Simulation summary

## tetragonal AgCuGa2Se4 (space group I-42m, No. 121), on the lattice of AgCuAl2Se4
GW (G0W0 from HSE06) results
calculated Eg^dir: 0.970 eV

## tetragonal ordered RbBr0.2I0.8 (space group I4/mmm, No. 139)
HSE06 results
calculated Eg^dir: 4.800 eV

## rhombohedral CsI6In2La (space group R3, No. 146), -0.8% biaxial strain in the (0001) plane
HSE03 results
calculated Eg^dir: 2.821 eV

## trigonal Cd3Hg3S2Se4 (space group P3m1, No. 156)
r2SCAN results
remark: doubtful: the gap is so narrow that the bands may be crossed or inverted
calculated Eg^dir: 0.130 eV

## monoclinic LiNa2S3SbSe (space group Cm, No. 8)
evGW@r2SCAN results
calculated Eg^dir: 3.990 eV

## orthorhombic Mg3SSe2 (space group Immm, No. 71)
HSE06 results
calculated Eg^dir: 2.914 eV

## monoclinic Cs2F2H4K3Na (space group C2, No. 5), +1% biaxial strain in the (001) plane
LDA results
calculated Eg^dir: 2.830 eV

## BaTiO3 (space group C2221)
evGW0@r2SCAN results
calculated Eg^dir: 4.076 eV
expt.: BaTiO3 (tetragonal, P4mm): smallest direct gap = 3.13 eV (single crystal, 298 K, from k^2 extrapolation, optical absorption edge)

## monoclinic BrMgSbTe2 (space group C2/m, No. 12), on the lattice of MgSbSe2Br
r2SCAN results
calculated Eg^dir: 1.340 eV

## orthorhombic Al2InP3 (space group Imm2, No. 44), at 2 GPa
DD-RSH-CAM results
calculated Eg^dir: 2.353 eV

## orthorhombic Cd2MgSe2Te (space group Imm2, No. 44)
r2SCAN results
calculated Eg^dir: 1.535 eV

## orthorhombic FH3K2Mg (space group Immm, No. 71), -1% biaxial strain in the (001) plane
PBEsol results
calculated Eg^dir: 3.780 eV